DFT results

At the r2SCAN level, tetragonal Zn₃AgLa₄ [P4/mmm, tetragonal] shows an unscreened plasma energy of the conduction electrons of 3.62 eV, a minimum unscreened plasma energy over polarizations of 2.50 eV, a lowest plasmon energy of 11.58 eV, a −ε′/ε″ (633 nm) of 0.28, a solar-weighted absorptance of an optically thick sample of 37 % and a visible light transmittance of a 10 nm film of 24 %.